Calculated properties

r2SCAN+rVV10 run on mixed Cl/F-terminated Si(100)-(2×1), made from the one-Cl-per-dimer-atom surface by replacing 1.7 Cl per nm² with F, reaction Cl(surface) + 1/2 F2(g) → F(surface) + 1/2 Cl2(g), 1.18 nm² slab cell (remark: this method missed its lab check on metals) finished: mean reaction energy (from zero up to this coverage) = -2.03 eV
HSE06//r2SCAN+rVV10 run on previously adsorbate-free (110) face of rutile-structure SnO2 in which 2 chlorine atoms take the place of each of 2.3 oxygen atoms per nm², reaction O(surface) + 2 HCl(g) → 2 Cl(surface) + H2O(g), 1.29 nm² slab cell (remark: not checked against measurements; sensitive to the slab's thickness) finished: mean reaction energy (from zero up to this coverage) = -1.96 eV, mean reaction energy (from 1.6 per nm² up to this coverage) = -1.80 eV
rev-vdW-DF2//r2SCAN+rVV10 run on AlN(0001) surface with 3/4 ML NH2 and 1/4 ML NH3 atop Al, after substitution of Cl for 6.0 NH2 per nm², reaction NH2(surface) + HCl(g) → Cl(surface) + NH3(g), 1.00 nm² slab cell (remark: not checked against measurements; a rebuilt layer, which a real surface needn't reach; the polar slab has an unscreened field) finished: mean reaction energy (from zero up to this coverage) = -0.84 eV, mean reaction energy (from 3.0 per nm² up to this coverage) = -0.72 eV
HSE06//r2SCAN+rVV10 run on InGaZnO4 (amorphous, OH-terminated, rearranged) with F substituted for OH at an areal density of 3.4 nm⁻², reaction OH(surface) + 1/2 F2(g) → F(surface) + 1/2 O2(g) + 1/2 H2(g), 1.16 nm² slab cell (remark: not checked against measurements; one patch of a glass that a learned potential made) finished: mean reaction energy (from zero up to this coverage) = -0.57 eV
RPBE//r2SCAN+rVV10 run on clean (110) surface of InP following HCl adsorption to a coverage of 0.7 molecules/nm², reaction HCl(g) → HCl(surface, split or whole), 1.47 nm² slab cell (remark: r2SCAN+rVV10 missed its lab check on metals) finished: mean reaction energy (from zero up to this coverage) = -1.00 eV
RPBE//r2SCAN+rVV10 run on rearranged form of amorphous Al2O3 with F, after replacing 3.6 O per nm² by 2 F each, reaction O(surface) + 2 HF(g) → 2 F(surface) + H2O(g), 1.11 nm² cell (remark: not checked against measurements; a rebuilt layer, which a real surface needn't reach; one patch of a glass that a learned potential made) finished: mean reaction energy (from zero up to this coverage) = -1.18 eV, mean reaction energy (from 2.7 per nm² up to this coverage) = -1.20 eV
RPBE//r2SCAN+rVV10 run on initially bare diamond(100), with symmetric dimers (2×1), after adsorbing 23.7 F per nm², reaction HF(g) → F(surface) + 1/2 H2(g), 1.01 nm² cell (remark: r2SCAN+rVV10 missed its lab check on metals; a rebuilt layer, which a real surface needn't reach; r2SCAN+rVV10's magnetism here may be an artefact) finished: mean reaction energy (from zero up to this coverage) = 0.01 eV
HSE06//r2SCAN+rVV10 run on initially clean Ge(100)-p(2×2) with buckled dimers after adsorption of 4.7 Br atoms per nm², reaction Br(g) → Br(surface), 1.28 nm² slab cell (remark: r2SCAN+rVV10 missed its lab check on metals) finished: mean reaction energy (from zero up to this coverage) = -2.88 eV